DFT results

At the transition-state theory on optB88-vdW//r²SCAN+rVV10 level, the reaction O-H* + TaCl5 → O-TaCl4* + HCl at a full inhibitor layer of (dimethylamino)trimethylsilane (bound by SiMe3(NMe2) + H* → SiC3H9* + C2H7N; 2.8 per nm²), less one molecule per cell, on amorphous SiO₂ with 4.1×10¹⁴ OH/cm² (1.45 nm² cell, gas at 10 Pa) (remark: not checked against measurements; one patch of a glass that a learned potential made; the slab has a lower form; with estimated vibrations) shows a log₁₀ of the net reaction rate per surface site (s⁻¹) at 250 °C, side reactions ignored of 0.7, a log₁₀ of the net reaction rate per surface site (s⁻¹) at 400 °C, side reactions ignored of 0.4 and a log₁₀ of the net reaction rate per surface site (s⁻¹) at 550 °C, side reactions ignored of 0.2.
According to transition-state theory on HSE06-D3(BJ)//r²SCAN+rVV10, the reaction O-H* + Hf(MeCp)2Me2 → O-Hf(MeCp)Me2* + MeCpH (Hf(MeCp)2Me2 = dimethylbis(methylcyclopentadienyl)hafnium) at a full inhibitor layer of aniline (bound by aniline + OH* → C6H6N* + H2O; 4.2 per nm²), less one molecule per cell, on amorphous HfO₂ with 6.7×10¹⁴ OH/cm² (1.19 nm² cell, gas at 10 Pa) (remark: not checked against measurements; a surface atom is drawn up, over an unknown barrier; an unconfirmed saddle; one patch of a glass that a learned potential made; with estimated vibrations) has a log₁₀ of the net reaction rate per surface site (s⁻¹) at 150 °C, side reactions ignored of -29.7, a log₁₀ of the net reaction rate per surface site (s⁻¹) at 250 °C, side reactions ignored of -24.5 and a log₁₀ of the net reaction rate per surface site (s⁻¹) at 350 °C, side reactions ignored of -21.0.
At the transition-state theory on HSE06-D3(BJ)//r²SCAN+rVV10 level, the reaction Mo(MeCp)(CO)2(NO) → Mo(MeCp)(CO)(NO)* + CO (Mo(MeCp)(CO)2(NO) = dicarbonyl(methylcyclopentadienyl)(nitrosyl)molybdenum) at a full inhibitor layer of acetic acid (bound by AcOH + OH* → C2H3O2* + H2O; 5.4 per nm²), less one molecule per cell, on amorphous Al₂O₃ with 7.2×10¹⁴ OH/cm² (1.11 nm² cell, gas at 10 Pa) (remark: not checked against measurements; one patch of a glass that a learned potential made; the reference layer relaxed to a lower form; the slab has a lower form; with estimated vibrations) shows a log₁₀ of the net reaction rate per surface site (s⁻¹) at 150 °C, side reactions ignored of -30.3, a log₁₀ of the net reaction rate per surface site (s⁻¹) at 250 °C, side reactions ignored of -25.0 and a log₁₀ of the net reaction rate per surface site (s⁻¹) at 350 °C, side reactions ignored of -21.4.
At the transition-state theory on r²SCAN+rVV10 level, the reaction O-H* + HfI4 → O-HfI3* + HI on β-Si₃N₄(0001) with surface group densities of 6.0 nm⁻² (OH) and 6.0 nm⁻² (NH) (1.50 nm² cell, gas at 10 Pa) (remark: this method missed its lab check on sticking probabilities; a lower path may exist; includes a surface proton's move; the slab has a lower form) shows a log₁₀ of the net reaction rate per surface site (s⁻¹) at 150 °C, side reactions ignored of -4.8, a log₁₀ of the net reaction rate per surface site (s⁻¹) at 250 °C, side reactions ignored of -1.8, a log₁₀ of the net reaction rate per surface site (s⁻¹) at 350 °C, side reactions ignored of -1.6 and a log₁₀ of the net reaction rate per surface site (s⁻¹) at 450 °C, side reactions ignored of -1.5.
At the transition-state theory on optB88-vdW//r²SCAN+rVV10 level, the reaction HfCl4 → HfCl3* + Cl* at a full inhibitor layer of benzotriazole (bound by benzotriazole → C6H5N3*; 2.0 per nm²), less one molecule per cell, on bare W(110) (1.48 nm² cell, gas at 10 Pa) (remark: not checked against measurements; the product can fall back, so it assumes a further step that takes 1 s; with estimated vibrations) shows a log₁₀ of the net reaction rate per surface site (s⁻¹) at 150 °C, side reactions ignored of -5.4, a log₁₀ of the net reaction rate per surface site (s⁻¹) at 250 °C, side reactions ignored of -4.3 and a log₁₀ of the net reaction rate per surface site (s⁻¹) at 350 °C, side reactions ignored of -3.5.
According to transition-state theory on r²SCAN+rVV10, the reaction [C4H9S]* + Ru(EtCp)2 → EtCp* + [C4H9S]Ru(EtCp) (Ru(EtCp)2 = bis(ethylcyclopentadienyl)ruthenium) at a full inhibitor layer of butanethiol (bound by BuSH → C4H9S* + ½ H2; 6.1 per nm²) on bare Cu(111) surface (1.48 nm² cell, gas at 10 Pa) (remark: not checked against measurements; a surface atom is drawn up, over an unknown barrier; an inhibitor lifts off the surface, over an unknown barrier; from a constrained structure, not a true saddle; includes a rearrangement of the surface; the final products' energy is unknown; the top may be a constrained point on the way into the layer; with estimated vibrations) has a log₁₀ of the net reaction rate per surface site (s⁻¹) at 150 °C, side reactions ignored of -48.9, a log₁₀ of the net reaction rate per surface site (s⁻¹) at 250 °C, side reactions ignored of -39.7 and a log₁₀ of the net reaction rate per surface site (s⁻¹) at 350 °C, side reactions ignored of -33.4.
According to transition-state theory on optB88-vdW//r²SCAN+rVV10, the reaction [C5H7O2]* + MoCp2H2 → H* + [C5H7O2]MoH(C5H5)2* (MoCp2H2 = bis(cyclopentadienyl)dihydridomolybdenum) at a full inhibitor layer of acetylacetone (enol) (bound by Hacac → C5H7O2* + ½ H2; 3.4 per nm²) on bare TiN(100) (1.78 nm² cell, gas at 10 Pa) (remark: not checked against measurements; a structure isn't fully relaxed; from a constrained structure, not a true saddle; the final products' energy is unknown; with estimated vibrations) has a log₁₀ of the net reaction rate per surface site (s⁻¹) at 150 °C, side reactions ignored of -65.0, a log₁₀ of the net reaction rate per surface site (s⁻¹) at 250 °C, side reactions ignored of -52.7 and a log₁₀ of the net reaction rate per surface site (s⁻¹) at 350 °C, side reactions ignored of -44.4.
According to transition-state theory on r²SCAN+rVV10, the reaction Ru(acac)3 → Ru(acac)2* + acac* (Ru(acac)3 = tris(acetylacetonato)ruthenium) on amorphous Ta₂O₅ with 4.7×10¹⁴ OH/cm² (1.27 nm² cell, gas at 10 Pa) (remark: this method missed its lab check on sticking probabilities; a lower path may exist; crowded by its periodic images; one patch of a glass that a learned potential made; other bonds change too; the product can fall back, so it assumes a further step that takes 1 s; the saddle may be that of another motion; the slab has a lower form; with estimated vibrations) has a log₁₀ of the net reaction rate per surface site (s⁻¹) at 150 °C, side reactions ignored of -22.6, a log₁₀ of the net reaction rate per surface site (s⁻¹) at 250 °C, side reactions ignored of -18.5, a log₁₀ of the net reaction rate per surface site (s⁻¹) at 350 °C, side reactions ignored of -18.0 and a log₁₀ of the net reaction rate per surface site (s⁻¹) at 450 °C, side reactions ignored of -17.9.
At the transition-state theory on ωB97M-V//r²SCAN+rVV10 level, the reaction [C6H6N]* + Hf(NMe2)4 → NMe2* + [C6H6N]Hf(NMe2)3* (Hf(NMe2)4 = tetrakis(dimethylamido)hafnium) at a full inhibitor layer of aniline (bound by aniline + OH* → C6H6N* + H2O; 2.3 per nm²) on hydroxylated m-ZrO₂(1̄11) slab carrying 4.5 bridging OH per nm² (1.33 nm² cell, gas at 10 Pa) (remark: not checked against measurements; from a constrained structure, not a true saddle; in the adsorbed product the ligand only bridges to the surface; the product can fall back, so it assumes a further step that takes 1 s; the top may be a constrained point on the way into the layer; with estimated vibrations) shows a log₁₀ of the net reaction rate per surface site (s⁻¹) at 150 °C, side reactions ignored of -9.8, a log₁₀ of the net reaction rate per surface site (s⁻¹) at 250 °C, side reactions ignored of -12.0 and a log₁₀ of the net reaction rate per surface site (s⁻¹) at 350 °C, side reactions ignored of -13.5.
At the transition-state theory on ωB97M-V//r²SCAN+rVV10 level, the reaction N-H* + HfCpCl3 → N-Hf(C5H5)Cl2* + HCl (HfCpCl3 = trichloro(cyclopentadienyl)hafnium) on AlN(0001) with a mixed 3:1 NH₂:NH₃ termination, one group on every top Al atom (1.00 nm² cell, gas at 10 Pa) (remark: r2SCAN+rVV10 missed its lab check on sticking probabilities; the adsorbed by-product has given its proton to another atom; the polar slab has an unscreened field) shows a log₁₀ of the net reaction rate per surface site (s⁻¹) at 150 °C, side reactions ignored of -8.0, a log₁₀ of the net reaction rate per surface site (s⁻¹) at 250 °C, side reactions ignored of -7.0, a log₁₀ of the net reaction rate per surface site (s⁻¹) at 350 °C, side reactions ignored of -6.4 and a log₁₀ of the net reaction rate per surface site (s⁻¹) at 450 °C, side reactions ignored of -5.9.
At the transition-state theory on optB88-vdW//r²SCAN+rVV10 level, the reaction Ru(tmm)(CO)3 → C7H5O3Ru* + H* (by C-H scission; Ru(tmm)(CO)3 = tricarbonyl(trimethylenemethane)ruthenium) at a full inhibitor layer of acetylacetone (enol) (bound by Hacac → C5H7O2* + ½ H2; 3.3 per nm²), less one molecule per cell, on bare Mo(110) surface (1.54 nm² cell, gas at 10 Pa) (remark: not checked against measurements; assumes that the H is carried off; with estimated vibrations) shows a log₁₀ of the net reaction rate per surface site (s⁻¹) at 150 °C, side reactions ignored of -3.7, a log₁₀ of the net reaction rate per surface site (s⁻¹) at 250 °C, side reactions ignored of -3.6 and a log₁₀ of the net reaction rate per surface site (s⁻¹) at 350 °C, side reactions ignored of -3.5.
According to transition-state theory on r²SCAN+rVV10, the reaction HfCl4 → HfCl3* + Cl* at a full inhibitor layer of aniline (bound by aniline → C6H6N* + ½ H2; 1.9 per nm²), less one molecule per cell, on bare Ru(0001) (1.57 nm² cell, gas at 10 Pa) (remark: not checked against measurements; the product can fall back, so it assumes a further step that takes 1 s; with estimated vibrations) has a log₁₀ of the net reaction rate per surface site (s⁻¹) at 150 °C, side reactions ignored of -5.2, a log₁₀ of the net reaction rate per surface site (s⁻¹) at 250 °C, side reactions ignored of -4.1 and a log₁₀ of the net reaction rate per surface site (s⁻¹) at 350 °C, side reactions ignored of -3.3.
At the transition-state theory on rev-vdW-DF2//r²SCAN+rVV10 level, the reaction C2H5O* → C2H4O + H* at a full inhibitor layer of ethanol (bound by EtOH → C2H5O* + ½ H2; 4.2 per nm²) on bare Pt(111) (1.67 nm² cell) (remark: r2SCAN+rVV10 missed its lab check on layers' densities and losses; other bonds change too; the loss may only thin the layer) shows a log₁₀ of the net reaction rate per surface site (s⁻¹) at 150 °C, side reactions ignored of 3.1, a log₁₀ of the net reaction rate per surface site (s⁻¹) at 250 °C, side reactions ignored of 5.9, a log₁₀ of the net reaction rate per surface site (s⁻¹) at 350 °C, side reactions ignored of 7.3 and a log₁₀ of the net reaction rate per surface site (s⁻¹) at 450 °C, side reactions ignored of 8.3.
At the transition-state theory on ωB97M-V//r²SCAN+rVV10 level, the reaction [C5H5N]H* + HfCl4 → [C5H5N]HfCl3* + HCl at a full inhibitor layer of pyridine (bound by pyridine + H* → C5H6N*; 1.4 per nm²), less one molecule per cell, on amorphous TiO₂ with 4.1×10¹⁴ OH/cm² (1.46 nm² cell, gas at 10 Pa) (remark: not checked against measurements; one patch of a glass that a learned potential made; with estimated vibrations) shows a log₁₀ of the net reaction rate per surface site (s⁻¹) at 150 °C, side reactions ignored of -22.8, a log₁₀ of the net reaction rate per surface site (s⁻¹) at 250 °C, side reactions ignored of -15.9 and a log₁₀ of the net reaction rate per surface site (s⁻¹) at 350 °C, side reactions ignored of -11.3.
According to transition-state theory on HSE06-D3(BJ)//r²SCAN+rVV10, the reaction BCl3 → BCl2* + Cl* on unpassivated, adsorbate-free p(2x2) Ge(100) with asymmetric surface dimers (1.28 nm² cell, gas at 10 Pa) (remark: r2SCAN+rVV10 missed its lab check on sticking probabilities; a by-product's leaving isn't counted; a lower path may exist; no saddle was found; the adsorbed molecule has a nearly broken bond; the product can fall back, so it assumes a further step that takes 1 s) has a log₁₀ of the net reaction rate per surface site (s⁻¹) at 150 °C, side reactions ignored of 3.9, a log₁₀ of the net reaction rate per surface site (s⁻¹) at 250 °C, side reactions ignored of 1.0, a log₁₀ of the net reaction rate per surface site (s⁻¹) at 350 °C, side reactions ignored of -1.0 and a log₁₀ of the net reaction rate per surface site (s⁻¹) at 450 °C, side reactions ignored of -2.4.
At the transition-state theory on optB88-vdW//r²SCAN+rVV10 level, the reaction Ru(EtCp)2 → C14H17Ru* + H* (by C-H scission; Ru(EtCp)2 = bis(ethylcyclopentadienyl)ruthenium) at a full inhibitor layer of bis(dimethylamino)dimethylsilane (bound by SiMe2(NMe2)2 → SiC6H17N2* + ½ H2; 0.7 per nm²) on bare Co(0001) surface (1.47 nm² cell, gas at 10 Pa) (remark: not checked against measurements; no path to this product was searched; the inhibitors move aside, over an unknown barrier; with estimated vibrations) shows a log₁₀ of the net reaction rate per surface site (s⁻¹) at 150 °C, side reactions ignored of 4.2, a log₁₀ of the net reaction rate per surface site (s⁻¹) at 250 °C, side reactions ignored of 4.1 and a log₁₀ of the net reaction rate per surface site (s⁻¹) at 350 °C, side reactions ignored of 4.1.